{"compound": "Lu2CdS4", "space_group": "Fd-3m", "method": "r2SCAN", "ΔE_f [eV atom⁻¹]": -1.92}
{"compound": "Ta2Mn3Ir", "space_group": "R-3m", "method": "r2SCAN", "crystal density [g/cc]": 13.48, "formation energy with respect to competing phases [meV atom⁻¹]": 31, "cohesive energy [eV atom⁻¹]": 5.72, "density of states at the Fermi level [per eV per atom]": 0.83}
{"compound": "perovskite SmVO₃", "system": "(100) surface plane", "method": "r2SCAN+U", "remark": "with the H2O split", "H₂O adsorption energy at a metal or metalloid cation site [eV]": -1.98}
{"compound": "SmBi₃O₆", "space_group": "Pa3̄", "method": "HSE06", "remark": "4f levels left out", "calculated smallest valence-to-conduction band separation at the same k-point [eV]": 3.93, "bandgap calculated with spin–orbit coupling (SOC) [eV]": 3.69}
{"compound": "MgMo₂O₂(PO₄)₂", "space_group": "P1", "method": "r2SCAN+U", "compression modulus [GPa]": 90}
{"compound": "Lu₄MnS₇", "space_group": "Cm", "method": "r2SCAN", "crystal density [g/cc]": 6.50, "formation energy with respect to competing phases [meV atom⁻¹]": 48, "cohesive energy [eV atom⁻¹]": 5.51}
{"compound": "Sr₅Si₂N₆", "space_group": "P2₁2₁2₁", "method": "DD-r2SCANH with spin-orbit coupling", "calculated energy band gap [eV]": 3.43}
{"compound": "ScOs2", "space_group": "P63/mmc", "method": "r2SCAN", "crystal density [g/cc]": 14.26, "formation energy with respect to competing phases [meV atom⁻¹]": -181, "cohesive energy [eV atom⁻¹]": 7.18, "density of states at the Fermi level [per eV per atom]": 0.88}
{"compound": "VSbO4", "space_group": "I41md", "method": "r2SCAN (on a learned potential's structures, which DFT didn't relax again where its forces were small, with any size correction from that potential's own relaxations)", "migration energy E_m of Cu_i along the easiest route [eV]": 0.227}
{"compound": "Be₄Te₃Se", "space_group": "P4̄m2", "method": "a fit to the RPA's screening (on r2SCAN's bands)", "reciprocal screening length [Å⁻¹]": 1.22}
{"compound": "ScSiO₃", "space_group": "P3̄1m", "method": "HSE06", "calculated energy band gap [eV]": 3.93}
{"compound": "Cu₂ZnGeSe₂S₂", "space_group": "Pmn2₁", "system": "(010) surface plane", "method": "r2SCAN", "surface energy σ [J/m^2]": 0.21}